Computed values

## (11-20) ordered Cd0.5Hg0.5Te surface (R3m, no. 160), film 6.9 angstroms in thickness
HSE06 results
electron affinity: 3.74 eV